DFT results

Task: estimate the r2SCAN result for C on Si's site near the interface of nitrided SiO2 on the polar faces of 4H-SiC (3.2 Å into the 4H-SiC from interface 1, the Si face, (0001), of 4H-SiC against nitrided SiO2, at a site bonded to 4 C) (remark: one site in one model; shallow levels aren't counted).
Answer: equilibrium charge state for EF = E_VBM of 4H-SiC 1 e and equilibrium defect charge with EF aligned to the bottom of the conduction band of 4H-SiC -1 e